First-principles data

crystal; system; theory; new Si-O bond length in the product [Å]
low-cristobalite SiO2(101) with 4.9 single silanol groups per square nanometre; "reaction O-SiMe2(NMe2)* + OH → O-SiMe(NMe2)(OH)* + Me (ligand's substitution by a radical; following O-H* + SiMe2(NMe2)2 → O-SiMe2(NMe2)* + HNMe2; the grafted Si is bonded to one O of the surface), surface cell area 1.63 nm²"; r2SCAN+rVV10; 1.65